Calculated properties

SrRhO6I (space group P312, no. 149) was studied in DFT-PBEsol, where its reciprocal of the direction-averaged inverse hole effective mass equals 2.672 m₀.
half-Heusler ThRhSb was studied in DFT-r2SCAN, where its reciprocal of the direction-averaged inverse hole effective mass equals 0.244 m₀, its Hill-averaged shear modulus G_H equals 47.09 GPa, its Hill-averaged Young's modulus equals 124.9 GPa, its second-order elastic constant C11 equals 208.6 GPa and its second-order elastic constant C12 equals 75.34 GPa.